DFT results

Crystal  System  Theory  Remark  Thermodynamic charge transition level ε(+2/+1) relative to the valence band maximum of monolayer WS2 [eV]  Thermodynamic charge transition level ε(+2/0) relative to the valence band maximum of monolayer WS2 [eV]
vacant O site near the amorphous HfO2/monolayer WS2 interface  4.3 Å deep in the a-HfO2 layer measured from interface 2, bonded to 4 Hf  r²SCAN+rVV10  one site in one model; one charge is only metastable; includes a wider rearrangement of the stack; not converged with the cell's size; a lower structure may be missing; the same calculation in HSE06 missed its lab check  2.80  2.54